Task: estimate the DFT-r2SCAN result for a silicon atom occupying a hafnium lattice site complexed with the oxygen self-interstitial in monoclinic hafnium dioxide (space group P2_1/c) (most favourable atomic arrangement for each defect charge) (remark: not checked against measurements).
Answer: transition level above valence band (0/-2) 1.60 eV, pressure coefficient of the transition level's height above the valence band (0/-2) -24 meV/GPa and pressure coefficient of the transition level's depth below the conduction band (0/-2) 29 meV/GPa